Computed values

With DFT-LDA, we obtain for antifluorite Mg2Sn (space group Fm-3m) an average DOS within approximately ±0.2 eV of the Fermi level of 0.093 states/eV per atom. Calculations on V substituting for Hf in HfSnO4 (space group I41/amd) (1 in 4) with r2SCAN meta-GGA yield a computed largest energy gap near the Fermi level of 0.838 eV and a computed highest occupied to lowest unoccupied eigenvalue gap of 0.743 eV. With TPSS, we obtain for rhombohedral In3Ga2P2As3 (space group #160) a computed highest occupied to lowest unoccupied eigenvalue gap of 0.031 eV. Calculations on a neutral Al vacancy in SrAlGeH (space group P3m1) (36-atom cell, from the pure elements) with r2SCAN meta-GGA yield a defect formation enthalpy ΔHf of 3.20 eV. With DFT (PBEsol), we obtain for the (010) surface of Sc2GaN3 (space group Immm) (4.5 Å film) a CBM depth below vacuum of 2.69 eV. With MACE-MPA-0 (machine-learned potential), we obtain for a monoclinic TiMoPt2Ni2(010) slab (space group #8) (thickness t = 5.5 Å) a γ_surf of 2.13 J/m². Calculations on a hexagonal ScBC(11-20) slab (space group #194) (thickness t = 7.3 Å) with r2SCAN meta-GGA yield a γ_surf of 2.21 J/m². Calculations on the (11-20) surface of GaAl3As4 (space group P-3m1) (5.6 Å film) with DFT (PBE) yield a CBM depth below vacuum of 4.95 eV. Calculations on an orthorhombic PdPtGeSi(100) slab (space group #31) (thickness t = 7.1 Å) with DFT (PBEsol) yield an average nearest-neighbor distance of 2.400 angstrom, a separation of the film's two opposite outermost atomic planes of 5.507 angstrom and a shortest interatomic contact of 2.328 angstrom. With rev-vdW-DF2, we obtain for a 2D sheet of α-SnSe (1 monolayer) an energy of cleavage of 0.48 J/m². With optB88-vdW, we obtain for hexagonal TaWS4 (space group #187) an average DOS within approximately ±0.4 eV of the Fermi level of 0.335 states/eV per atom. Calculations on a 2D sheet of tetragonal WS3 (space group #130) (1 monolayer) with DFT-LDA yield a valence band maximum below the vacuum level of 6.01 eV. With DFT (PBE), we obtain for a trigonal TiWC(11-20) slab (space group #156) (thickness t = 6.0 Å) (remark: doubtful: it includes the strain energy of another functional's geometry) a γ_surf of 3.36 J/m². With PET-OMat-S (machine-learned potential), we obtain for In3Al3P3SbAs2 (space group Pm) a ΔEf of -0.32 eV/atom. With DFT (PBEsol), we obtain for a tetragonal In2GaAs3(100) slab (space group #119) (thickness t = 8.4 Å) an average nearest-neighbor distance of 2.539 angstrom, a separation of the film's two opposite outermost atomic planes of 6.928 angstrom and a shortest interatomic contact of 2.435 angstrom. Calculations on monoclinic IrNi2Cu2Al5 (space group #8) with DFT (PBEsol) yield a lattice parameter a of 11.78 angstrom, a lattice parameter b of 4.054 angstrom, a cell length c of 6.805 angstrom, a density of 6.990 g/cm3, an average nearest-neighbor distance of 2.444 angstrom and a β (conventional cell) of 123.3 °. With AM05, we obtain for a Sc dopant on a Nb site (site 2 of 3) in trigonal HfNb3Al2C2 (space group #156) (site fraction 1/12) an average DOS within approximately ±0.4 eV of the Fermi level of 0.337 states/eV per atom. Calculations on a monoclinic Ge2N2O(010) slab (space group #9) (thickness t = 10.8 Å) with HSE06@PBE yield a CBM depth below vacuum of 4.29 eV. With WC, we obtain for the (001) surface of B20 MnSi (space group P213) (8.9 Å film) an electron work function of 4.34 eV. With DFT (PBE), we obtain for a Sn dopant on an Al site in trigonal Al2Cu (space group #164) (site fraction 1/18) an average DOS within approximately ±0.4 eV of the Fermi level of 0.271 states/eV per atom. Calculations on a neutral As antisite on the Ga site in rhombohedral GaAlAsSb (space group #160) (biaxial ε∥ = +0.8%, (0001) plane in the ordered lattice's basis, cell size 28 atoms, μi at pure-element values) with MACE-MPA-0+D3(BJ) (machine-learned potential) yield a defect formation enthalpy ΔHf of 1.17 eV. Calculations on a tetragonal HfS2(110) slab (space group #122) (thickness t = 5.8 Å) with PBE0@PBE (remark: doubtful: the cells may differ in a second way, such as a distortion that only some of them made, so their differences needn't come from the stated change) yield a valence band maximum below the vacuum level of 7.50 eV. Calculations on the (010) surface of CaCd2C3N6 (space group C2/m) (16.0 Å film) with r2SCAN meta-GGA yield a CBM depth below vacuum of 2.53 eV. Calculations on Hf6CoNi3Si6 (space group Cm) with DFT (PBEsol) yield a V/N of 14.8 Å³/atom. Calculations on cubic VAg3 (space group #221) with MACE-MPA-0 (machine-learned potential) yield a ΔEf of 0.37 eV/atom. With optB88-vdW, we obtain for Hg substituting for Li in ferroelectric LiTaO3 (space group R3c) (1 in 8) a net spin magnetisation per cell of 1 μB and a largest atomic spin magnetic moment of 0.411 μB. With HSEsol, we obtain for a rhombohedral InAlZnO4(11-20) slab (space group #160) (thickness t = 6.6 Å) a computed direct gap Eg,dir of 3.237 eV. Calculations on rhombohedral ScInO3 (space group #161) with DFT-LDA yield an electron effective mass m* of 0.39 m₀. With rev-vdW-DF2, we obtain for rock-salt PbSe (space group Fm-3m) a computed energy gap of 0.35 eV. Experimentally, it has a band gap of 0.28 eV (300 K). Calculations on a 2D sheet of monoclinic InTaS2Se2 (space group #6) (1 monolayer) with HSE06 hybrid DFT yield a computed energy gap of 0.81 eV. With DFT (PBEsol), we obtain for trigonal WSiC2 (space group #156) (biaxially strained by -0.5% in the ordered crystal's own (0001) plane) an average DOS within approximately ±0.4 eV of the Fermi level of 0.336 states/eV per atom. With LAK, we obtain for orthorhombic TiNbO4 (space group #65) (remark: doubtful) an average DOS within approximately ±0.4 eV of the Fermi level of 0.467 states/eV per atom.